crystal; symmetry; system; theory; remark; result
Pb2HfTiO6; P4/mmm; -; GGA-PBE; -; directionally averaged hole effective mass (harmonic mean) 0.442 mₑ
InBN2; R32; -; LDA; -; average DOS within approximately ±0.4 eV of the Fermi level 0.133 states/eV per atom
Pt4Ni4GeSi7; Pm; -2.4% isotropic strain within the (001) plane; GGA-PBE; -; "average DOS within approximately ±0.4 eV of the Fermi level 0.315 states/eV per atom; energy difference ΔE with respect to the unstrained lattice 16.24 meV atom⁻¹; mean in-plane stress (negative in compression) -7.849 GPa"
Sc2Pt8SnSb; R3m; under an applied pressure of 3 GPa; r2SCAN+rVV10; doubtful: the average over energy may be far from the value at the Fermi level itself, and can even change the other way; average DOS within approximately ±0.4 eV of the Fermi level 0.402 states/eV per atom